PBEsol on r2SCAN geometries run on W(110)/a-Al₂O₃/W(110), model's 6 W atoms bonded to ten W and two Al in the electrode in a stack (remark: atoms' shifts narrowly missed their lab check; one small model of the interface; the stack has a lower, rebuilt form) finished: mean initial-state W 4f CLS relative to the average BE in the electrode interior = -0.29 eV, minimum initial-state W 4f core-level shift relative to the mean line inside the electrode = -0.55 eV, maximum initial-state W 4f core-level shift relative to the mean line inside the electrode = 0.04 eV